- Ru4CoAu4 (space group I4/mmm), -3.6% biaxial strain in the (100) plane: HSE06 calculated band gap Eg 0.00 eV
- hafnium zirconium molybdenum sulfide (HfZrMoS6) (space group P-31m): r2SCAN+D3(BJ) density of states within about 0.4 eV of the Fermi energy 0.381 states/eV per atom, total energy with respect to the P312-ordered phase -28.02 meV/atom
- niobium tungsten chromium nitride (Nb4WCr3N4) (space group Amm2): PBEsol+DMFT largest lasting magnetic moment of any d shell in the paramagnetic regime 0.126 Bohr magnetons, max. instantaneous d moment 1.943 Bohr magnetons, effective mass enhancement 1.175
- Ir-Pd compound Ir3Pd5 (space group C2/c): PET-MAD-S 1.6 (machine-learned potential) Voigt–Reuss–Hill shear modulus 73.84 GPa, Young's modulus (Voigt–Reuss–Hill average) 198.8 GPa, structural energy difference relative to the P4/mmm form -13.72 meV/atom, Poisson's ratio (Hill) 0.346, longitudinal acoustic velocity (polycrystalline average) 4.462 km/s, isotropic aggregate VS 2.164 km/s
- CS2 (space group Pa-3): LAK (remark: doubtful: it includes the strain energy of another functional's geometry) structural energy difference relative to the Cmce form 1651 meV/atom
- beta-As2Te3 (space group R-3m), uniaxial [0001] strain of +2.4%, laterally clamped: HSE06+D3 mean nearest-neighbour (NN) spacing 2.836 Å, d_min(Te–first shell) 2.805 Å, longest Te bond length in the first coordination shell 2.963 Å
- CaAg2Se4 (space group I41/a): PBEsol density of states within about 0.4 eV of the Fermi energy 0.316 states/eV per atom
- Ga2Zn3CdAg2S8 (space group P1), under 6 GPa pressure: PBEsol mean atomic volume 19.3 Å3/atom
- Ni-Al compound NiAl4 (space group I4/m), +2.4% biaxial strain in (001), no Poisson relaxation: LDA density of states within about 0.2 eV of the Fermi energy 0.429 states/eV per atom
- MgBeGe2As4 (space group I-42m): PBEsol calculated band gap Eg 0.00 eV
- Ba-Ir-Rh-In compound BaIrRh2In4 (space group R-3m), +1.5% (11-20) biaxial strain: HSE06 density of states within about 0.2 eV of the Fermi energy 0.418 states/eV per atom, E(ε) − E(0) 3.989 meV/atom, average in-plane stress (σxx + σyy)/2 (tensile > 0) 1.809 GPa
- Ti-Pt-Al compound TiPt2Al (space group P4/mmm), -3% biaxial strain in (001), no Poisson relaxation: WC density of states within about 0.2 eV of the Fermi energy 0.549 states/eV per atom, Fermi-surface average of vF 4.187 10⁵ m/s
- lutetium bismuth aluminum oxide (LuBiAl2O6) (space group P4/mmm): PBEsol enthalpy of formation -2.63 eV atom⁻¹
- Ti2PtSe6 (space group C2/m), at 3 GPa: r2SCAN+D3(BJ) lattice constant a 15.36 Å, unit-cell parameter b 3.562 Å, cell parameter along the c axis 7.163 Å, ρ 6.752 g/cm^3, mean nearest-neighbour (NN) spacing 2.514 Å, d_min(Se–first shell) 2.502 Å
- Pb2MoWO8 (space group I-4), on the lattice of Ba2MoWO8: HSE06 calculated band gap Eg 4.61 eV
- Ti-Pd-Au-Zn compound Ti8PdAuZn2 (space group I4/mmm): HSE06 (remark: doubtful: it includes the strain energy of another functional's geometry) enthalpy of formation -0.31 eV atom⁻¹
- barium tin hafnium oxide (Ba3SnHf2O9) (space group P4/mmm), under 1.5 GPa pressure: PET-MAD-S 1.6 (machine-learned potential) mean atomic volume 14.3 Å3/atom
- hafnium tungsten cobalt germanide (Hf3WCo2Ge3) (space group Amm2): PBEsol mean atomic volume 15.4 Å3/atom
- Pd4NiAuSn2 (space group Pmmm): PBEsol mean atomic volume 15.6 Å3/atom
- NiSeO3 (space group Pnma): HSE06 (remark: not the ground state) calculated band gap Eg 4.17 eV
- WFeCo6 (space group P4/mmm): MACE-MPA-0 (machine-learned potential) (remark: not the ground state) enthalpy of formation 0.02 eV atom⁻¹
- Ti-Rh-Zn-Cu compound Ti2Rh2ZnCu (space group C2/m): MACE-MPA-0 (machine-learned potential) enthalpy of formation -0.52 eV atom⁻¹
- Sn2S2SeTe (space group P21/m): PBEsol calculated band gap Eg 0.00 eV
- Pt3S2Se2Te2 (space group P3m1), uniaxial strain ∥ [11-20]: -1.5%: LDA density of states within about 0.2 eV of the Fermi energy 0.229 states/eV per atom